DFT results

formula; system; method; remark; net spin magnetization integrated over the cell [Bohr magnetons]; maximum atom-resolved spin moment [Bohr magnetons]
ZrTi3Se8; neutral Se vacancy (next to 2 Ti and 1 Zr) in a sheet, 36-atom cell; r2SCAN+rVV10; doubtful: the moment doesn't fit the electron count, so bands are partly filled on this k-mesh; 1.003; 0.263